Calculated properties

Within PET-MAD-S 1.6 (machine-learned potential), Rh4Zn3Sb in #139 is found to have a Hill shear modulus of 74.90 GPa, an E_Hill of 195.8 GPa, a stiffness matrix element C11 of 278.2 GPa, a stiffness matrix element C12 of 101.4 GPa, a stiffness matrix element C13 of 127.3 GPa and a stiffness matrix element C33 of 255.0 GPa. Co7Ag in #42 was studied in MACE-MPA-0 (machine-learned potential), where its Hill shear modulus equals 71.07 GPa, its E_Hill equals 187.8 GPa, its VRH Poisson's ratio equals 0.321, its longitudinal acoustic velocity (polycrystalline average) equals 5.432 km s⁻¹, its polycrystalline transverse sound velocity equals 2.788 km s⁻¹ and its θ_D from the mean sound velocity equals 408.2 K. NaZnF3 in #161 was studied in PET-MAD-S 1.6 (machine-learned potential), where its Hill shear modulus equals 30.76 GPa, its E_Hill equals 81.72 GPa, its stiffness matrix element C11 equals 129.8 GPa, its stiffness matrix element C12 equals 67.50 GPa, its stiffness matrix element C13 equals 59.12 GPa and its stiffness matrix element C33 equals 95.82 GPa. Within PET-OMat-S (machine-learned potential), MoPtCo6 in #123 is found to have a Hill shear modulus of 108.0 GPa, an E_Hill of 265.6 GPa, a stiffness matrix element C11 of 250.9 GPa, a stiffness matrix element C12 of 126.9 GPa, a stiffness matrix element C13 of 120.6 GPa and a stiffness matrix element C33 of 239.8 GPa. LiNbO3 in #160 was studied in PBEsol, where its Hill shear modulus equals 32.68 GPa, its E_Hill equals 90.98 GPa, its stiffness matrix element C11 equals 238.2 GPa, its stiffness matrix element C12 equals 126.6 GPa and its stiffness matrix element C13 equals 87.31 GPa. In the lab, LiNbO3 (R3c) shows a shear modulus of 68 GPa and a Young's modulus of 170 GPa. Zr2N2BrI in Pmm2 was studied in rev-vdW-DF2, where its Hill shear modulus equals 27.19 GPa, its E_Hill equals 66.35 GPa and its VRH Poisson's ratio equals 0.220. Within rVV10, Co2Ga2Se5 in #164 is found to have a Hill shear modulus of 22.06 GPa, an E_Hill of 57.11 GPa, a stiffness matrix element C11 of 104.1 GPa, a stiffness matrix element C12 of 36.32 GPa, a stiffness matrix element C13 of 21.59 GPa and a stiffness matrix element C33 of 64.84 GPa. Na4Co7O16 in #4 was studied in PBEsol, where its Hill shear modulus equals 34.50 GPa, its E_Hill equals 94.17 GPa, its maximum site-projected spin moment equals 2.546 μB, its VRH Poisson's ratio equals 0.365, its longitudinal acoustic velocity (polycrystalline average) equals 6.101 km s⁻¹ and its polycrystalline transverse sound velocity equals 2.815 km s⁻¹. Mn7Ge in Fm-3m was studied in PET-OMat-S (machine-learned potential), where its Hill shear modulus equals 36.67 GPa, its E_Hill equals 91.90 GPa, its stiffness matrix element C11 equals 67.58 GPa, its stiffness matrix element C12 equals 59.26 GPa, its stiffness matrix element C44 equals 103.1 GPa and its VRH Poisson's ratio equals 0.253. Within MACE-MPA-0 (machine-learned potential), VPdCoNi in #47 is found to have a Hill shear modulus of 115.7 GPa, an E_Hill of 292.2 GPa, a VRH Poisson's ratio of 0.263, a longitudinal acoustic velocity (polycrystalline average) of 6.258 km s⁻¹, a polycrystalline transverse sound velocity of 3.550 km s⁻¹ and a θ_D from the mean sound velocity of 507.2 K. Sr2ErPt4Ga3 in P-4m2 was studied in SevenNet-l3i5 (machine-learned potential), where its Hill shear modulus equals 17.75 GPa, its E_Hill equals 49.99 GPa, its stiffness matrix element C11 equals 107.3 GPa, its stiffness matrix element C12 equals 68.87 GPa, its stiffness matrix element C13 equals 88.48 GPa and its stiffness matrix element C33 equals 135.7 GPa. Within SevenNet-0 (machine-learned potential), Rb2TlAs in #38 is found to have a Hill shear modulus of 5.07 GPa, an E_Hill of 13.14 GPa, a VRH Poisson's ratio of 0.297, a longitudinal acoustic velocity (polycrystalline average) of 1.976 km s⁻¹, a polycrystalline transverse sound velocity of 1.062 km s⁻¹ and a θ_D from the mean sound velocity of 101.9 K. Within EAM (force field), Fe2CoPt2Ni3 in Pmmm is found to have a Hill shear modulus of 54.22 GPa, an E_Hill of 148.4 GPa, a VRH Poisson's ratio of 0.369, a longitudinal acoustic velocity (polycrystalline average) of 4.457 km s⁻¹, a polycrystalline transverse sound velocity of 2.033 km s⁻¹ and a θ_D from the mean sound velocity of 300.9 K. Within r2SCAN, Ag2Zn2AlGaTe6 in #1 is found to have a Hill shear modulus of 19.54 GPa, an E_Hill of 51.52 GPa, a VRH Poisson's ratio of 0.318, a longitudinal acoustic velocity (polycrystalline average) of 3.627 km s⁻¹ and a polycrystalline transverse sound velocity of 1.873 km s⁻¹. FeIr2Al4 in #139 (lattice fixed to that of FeCo2Al4) was studied in MACE-MPA-0 (machine-learned potential), where its Hill shear modulus equals 144.4 GPa, its E_Hill equals 376.0 GPa, its stiffness matrix element C11 equals 465.2 GPa, its stiffness matrix element C12 equals 240.4 GPa, its stiffness matrix element C13 equals 229.1 GPa and its stiffness matrix element C33 equals 526.0 GPa. Within PET-MAD-S 1.6+D3(BJ) (machine-learned potential), ZrICl in #2 is found to have a Hill shear modulus of 16.98 GPa, an E_Hill of 42.47 GPa, a highest zone-center phonon frequency of the computed cell of 289.5 cm-1, a ΔE relative to the C2/m configuration of 13.03 meV per atom and a VRH Poisson's ratio of 0.250.